Computed values

When MgIn2Te4 in P-42m is calculated with r²SCAN, the calculated energy gap is 1.2 eV.
When NaPt2Se3 in R-3m is calculated with r²SCAN, the mean atomic volume is 23 Å^3/atom.
When In2AlPSb2 in Cm (under an applied pressure of 2 GPa) is calculated with HSE06 (remark: without LO-TO splitting), the highest phonon wavenumber at q = 0 (without LO–TO splitting) is 428 cm⁻¹.
When In2Al3N5 in I-4m2 is calculated with TM, the calculated energy gap is 1.5 eV.
We ran r²SCANh on InGaS2 in P2_1/m (+1.6% isotropic strain within the (010) plane) and found that its calculated minimum vertical band gap is 2.099 eV.
We ran PET-OMAD-S (machine-learned potential) on Ba3Mg2ZnCu6 in C2/m and found that its polycrystalline transverse sound velocity is 1.637 km/s and its θ_D from elastic constants is 191.3 K.
We ran r²SCAN on Sr2GeO4 in Ama2 (-3% (010) biaxial strain, out-of-plane dimension fixed) and found that its mean nearest-neighbour (NN) spacing is 1.919 Å, its shortest O–neighbor distance in the first coordination shell is 1.743 Å and its longest O–X distance (X = first-shell neighbor) is 1.756 Å.
We ran HSE06 on PbHgTeSe in Cm and found that its mean atomic volume is 37 Å^3/atom.
We ran PBEsol on Y2NiZn in Fm-3m (remark: without LO-TO splitting) and found that its highest phonon wavenumber at q = 0 (without LO–TO splitting) is 171 cm⁻¹.
We ran HSE06 on RbCrF6 in R-3 (-3.6% (0001) biaxial strain, out-of-plane dimension fixed) and found that its lowest zone-center optical phonon frequency (negative if imaginary) is -253.3 cm⁻¹.
When CoNiCuAl2 in P3m1 is calculated with LDA, the mean atomic volume is 13 Å^3/atom.
When Y6Zn3AlGa2 in Immm (uniaxial [001] strain of +1.2%) is calculated with r²SCAN+D3(BJ)-ATM, the calculated energy gap is 0.0 eV.
We ran PET-MAD-S 1.6+D3(BJ) (machine-learned potential) on HgCd3S4 in R3m and found that its ΔE_f is -0.7 eV per atom.
We ran PET-OMat-S (machine-learned potential) on B2NP in P-4m2 and found that its shear modulus (VRH average) is 194.4 GPa, its modulus of elasticity (Hill average) is 450.7 GPa, its C11 is 473.9 GPa, its C12 is 50.40 GPa, its C13 is 113.9 GPa and its C33 is 483.0 GPa.
When NbAg2Au2 in Cm is calculated with r²SCAN+SOC, the mean atomic volume is 17 Å^3/atom.
When CuHg2GaS4 in I-4 is calculated with HSE06, the average electron effective mass is 0.12 m_0.